monoclinic Pb₂O(SeO₃) (C2/m) | r²SCAN+rVV10 | enthalpy of formation -1.17 eV/atom
D023 MgAg₃ | r²SCAN | enthalpy of formation -0.13 eV/atom
2H-NaTaS₂ | r²SCAN | enthalpy of formation -1.37 eV/atom
trigonal Ba₃CdNb₂O₉ (P-3m1) | r²SCAN | enthalpy of formation -2.97 eV/atom
tetragonal AlGe₄Si₅ (I-4), spin-restricted | r²SCAN | enthalpy of formation 0.07 eV/atom
rhombohedral LiNbWO₆ (R3) | r²SCAN | enthalpy of formation -2.58 eV/atom
trigonal Li₂Ge₃SiTe₅ (P3m1) | r²SCAN+rVV10 | enthalpy of formation -0.23 eV/atom
tetragonal KPdH₄ (P4/mmm) | r²SCAN+rVV10 | enthalpy of formation -0.20 eV/atom
tetragonal HfBe₁₂ (I4/mmm) | r²SCAN | enthalpy of formation -0.17 eV/atom
λ-Ta2O5 (Pbam) | r²SCAN+rVV10 | enthalpy of formation -3.10 eV/atom; vs expt.: Ta2O5 (phase not stated): formation enthalpy -2091.6 kJ/mol (298 K)
tetragonal LiCuP (P4/nmm) | PBEsol | enthalpy of formation -0.43 eV/atom
rhombohedral Li₂TaH₅ (R-3m) | r²SCAN | enthalpy of formation -0.29 eV/atom